Calculated properties

hybrid DFT (HSE06) gives LaRh3Ga2 (P6/mmm) a density of states N(E) averaged over approximately EF ± 0.4 eV of 0.384 states/eV per atom. mTASK gives Hf2CN4 (P-3m1) a harmonic average of the effective mass of holes over crystal directions of 1.607 mₑ. DFT (LDA) gives Cu_Zn in zinc bromide (P4_2/nmc) (substituted fraction x = 1/8) (remark: doubtful) a net magnetic moment of the simulation cell (spin only) of 0.316 μ_B and a max. atomic spin moment ms of 0.134 μ_B. DFT (r2SCAN) predicts that the (001) surface of Ag8Al3 (C2/m) (10.1 Å film) has a surface energy γ of 1.17 J m⁻². LAK gives the (010) surface of YO2 (C2/m) (3.7 Å thick film) (remark: doubtful: it includes the strain energy of another functional's geometry) a surface energy γ of 1.41 J m⁻². DFT (PBEsol) gives Sn substituting for Si (next to 5 Si, 1 Ta and 4 W) in TaW2Mo2Si10 (I4/mmm) (5% Sn) a density of states N(E) averaged over approximately EF ± 0.4 eV of 0.188 states/eV per atom. rev-vdW-DF2 gives Rb_Ba (9-fold site) in Ba3Sc4O9 (R-3m) (16.7% Rb doping) (remark: doubtful: the moment doesn't fit the electron count, so bands are partly filled on this k-mesh) a net magnetic moment of the simulation cell (spin only) of 0.754 μ_B and a max. atomic spin moment ms of 0.117 μ_B. DFT (PBEsol) gives Nb3VAu2 (Amm2) a cell volume per atom of 16.5 A^3/atom. BEEF-vdW predicts that Va_Sn^{×} (site 3 of 3) in Ni2InSn (Pmm2) (24-atom host supercell) has a density of states N(E) averaged over approximately EF ± 0.4 eV of 0.552 states/eV per atom. DFT (r2SCAN) predicts that the (11-20) surface of LaZnAsN (R3m) (5.9 Å film) has a density of states N(E) averaged over approximately EF ± 0.2 eV of 0.824 states/eV per atom. r2SCAN0 gives a neutral Sn vacancy in RuSn (Pm-3m) (32-atom cell) (remark: doubtful) a net magnetic moment of the simulation cell (spin only) of 0.500 μ_B and a max. atomic spin moment ms of 0.043 μ_B. evGW0@r2SCAN predicts that Va_Br^{×} in HgC4N2H4Br2 (C2/m) (26-atom host supercell) has a theoretical energy of the lowest unoccupied state relative to the highest occupied state of 2.098 eV.